Computed values

- C_Si + F near the 4H-SiC/SiO2 interface (polar faces), 5.8 Å inside 4H-SiC from interface 1, SiO2/4H-SiC on the (0001) Si face: HISS (remark: one site in one model; includes a wider rearrangement of the stack; the same calculation in HSE06 missed its lab check) transition level above valence band of 4H-SiC (+3/+1) 1.20 eV